## Ce2N2Se in P-3m1, (11-20) surface, 3.9 Å film
PBEsol results
electron affinity (EA): 3.18 eV

## HfZrTiS6 in Cm, sheet, 1 layer
r²SCAN+rVV10 results
electron affinity (EA): 5.60 eV

## FrNa2SbS4 in I-42m, (100) surface, 11.0 Å film
r²SCAN results
electron affinity (EA): 3.37 eV

## Y<sub>2</sub>Se<sub>3</sub>(10-11) surface in R-3c, #167, slab thickness = 8.8 Å
TASK results
electron affinity (EA): 3.49 eV

## In3Ga2P4Sb in Cm, (010) surface, 6.2 Å film
PBEsol results
electron affinity (EA): 4.74 eV

## Ba<sub>4</sub>SiCl<sub>4</sub>(010) surface in C2/m, #12, slab thickness = 9.3 Å
HSE06 results
electron affinity (EA): 1.74 eV

## LiBa2AlS4 in P21/m, (100) surface, 13.7 Å film
optB88-vdW results
electron affinity (EA): 3.48 eV

## BeP<sub>2</sub>(001) surface in P2<sub>1</sub>/c, #14, slab thickness = 10.3 Å
HSEsol results
electron affinity (EA): 4.78 eV

## BeZn<sub>2</sub>Te<sub>3</sub>(100) surface in Imm2, #44, slab thickness = 6.3 Å
HSE12 results
electron affinity (EA): 3.44 eV

## AsP in C2/m, #12, 2D slab, 2-layer-thick film
mBEEF results
electron affinity (EA): 4.26 eV

## Cu<sub>2</sub>SnBr<sub>6</sub> in R-3, #148, 2D slab, 1-layer-thick film
LDA results
electron affinity (EA): 5.56 eV

## Pb<sub>3</sub>Sn<sub>2</sub>Se<sub>2</sub>Te<sub>3</sub>(100) surface in C2/m, #12, slab thickness = 6.4 Å
r²SCAN results
electron affinity (EA): 4.21 eV

## SrAuBi(110) surface in F-43m, #216, slab thickness = 10.0 Å
HSE06 results
remark: doubtful
electron affinity (EA): 2.88 eV

## Al<sub>6</sub>P<sub>5</sub>Sb(100) surface in C2, #5, slab thickness = 17.7 Å
r²SCAN results
electron affinity (EA): 4.37 eV

## PbSnSe<sub>2</sub>(001) surface in P4/nmm, #129, slab thickness = 12.1 Å
mBEEF results
electron affinity (EA): 3.30 eV

## Bi2Sb2Se3Te3 in P2/m, sheet, 1 layer
SG4 results
electron affinity (EA): 4.83 eV